compound  space group  case  method  remark  result
(10$\bar{1}$1) intermetallic CoNi surface  P$\bar{3}$m1  8.2 Å film  EAM (force field)  -  surface energy 3.6 J/m2
lanthanum aluminum silicide La$_{2}$AlSi  P2$_{1}$/m  (100) face, 5.8 Å film  DFT-r2SCAN  -  surface energy 1.1 J/m2
thallium indium gallium carbide Tl$_{4}$In$_{3}$GaC$_{6}$  Pm  -  PET-MAD-S 1.6 (machine-learned potential)  -  formation energy 1.2 eV/atom
Ti4Ru3Cu  Pmmm  -  DFT-r2SCAN  -  lattice constant a 3.071 Å; lattice constant b 4.323 Å; lattice constant c 8.661 Å
NiCu3  I4/mmm  neutral Ni vacancy, 32-atom cell  DFT-r2SCAN  -  mean outward shift of the defect site's first shell of neighbours -0.018 Å; largest shift of a host atom 0.022 Å
CaSiN$_{2}$  Pna2$_{1}$  Ge replacing N (site 2 of 2), 1 in 16  TASK  -  net spin moment of the cell 1 μB; largest spin moment on one atom 0.358 μB
Ga$_{7}$PSb$_{6}$  P1  neutral Ga monovacancy (site 1 of 7), 28-atom cell, from the pure elements  DFT-r2SCAN  -  formation energy 2.7 eV
SrMgAu  Pnma  (001) surface, 4.5 Å film  SevenNet-0 (machine-learned potential)  -  surface energy 0.4 J/m2
hafnium molybdenum arsenide HfMoAs  P$\bar{6}$2m  (10$\bar{1}$0) face, 18.3 Å film  WC  -  work function 3.7 eV
palladium telluride Pd$_{3}$Te$_{2}$  Ibam  (010) face, 16.4 Å film  DFT-r2SCAN  -  work function 4.7 eV
BeZnSi2P4  I-4  -  DFT-r2SCAN  -  lattice constant a 5.239 Å; lattice constant c 10.35 Å
titanium osmium ruthenium silicide Ti$_{2}$Os$_{3}$RuSi$_{2}$  Pn$\bar{3}$m  -  PET-OMAD-S (machine-learned potential)  -  formation energy -0.7 eV/atom
intermetallic RhCo$_{8}$  I4/mmm  neutral Co monovacancy (next to 10 Co and 2 Rh), 27-atom cell, Rh-rich  DFT-PBEsol  -  formation energy 1.9 eV
Sn$_{4}$PtS$_{9}$Se  P3m1  neutral Sn monovacancy (site 3 of 4), 45-atom cell, from the pure elements  HSE06+D3(BJ)  doubtful: it includes the strain energy of another functional's geometry  formation energy 3.6 eV
yttrium gallium arsenide Y$_{6}$GaAs$_{2}$  P$\bar{6}$2m  (10$\bar{1}$0) face, 6.8 Å film  r2SCAN+SOC  -  density of states within about 0.2 eV of the Fermi level 1.039 states/eV per atom
(101) Ti$_{6}$C$_{2}$N surface  P4$_{2}$/mnm  8.7 Å film  DFT-PBEsol  -  surface energy 3.1 J/m2